Computed values

a mean-field microkinetic model on r²SCAN+rVV10//rev-vdW-DF2 (worse than guessing on published processes) run on Rh(acac)3/SiH2I2 thermal ALD process for RhSi on Si-terminated RhSi(011) (MnP structure, b < a < c), doses: 10 Pa for 2 s then 100 Pa for 10 s, with 5 s purges, acac: acetylacetonate (remark: this model missed its lab check; growth from the precursor alone may be false; the model has no sink for the precursor's carbon, so any that stays limits growth; some by-products' volatility is assumed; no growth of RhSi, with solid SiO2 favoured; that may be false, as this functional puts deposition too far uphill; not yet steady) finished: net Rh atom uptake per ALD cycle at 300 °C = 0.00 atoms/nm², net Si atom uptake per ALD cycle at 300 °C = 0.00 atoms/nm²
a mean-field microkinetic model on rev-vdW-DF2 (worse than guessing on published processes) run on two-step (AB) thermal ALD of Rh on single-crystal Rh(111), A = Rh(CH2CHCH2)(CO)2, B = CH3CH2OH, doses: 10 Pa for 2 s then 100 Pa for 10 s, with 5 s purges (remark: this model missed its lab check; the model has no sink for the precursor's carbon, so any that stays limits growth; by-products leave only because the model's crowding weakens their binding; unlimited, CVD-like growth from an endless supply of gas, with solid C favoured) finished: net Rh atom uptake per ALD cycle at 300 °C = 13 atoms/nm², net Rh atom uptake per ALD cycle at 400 °C = 300 atoms/nm²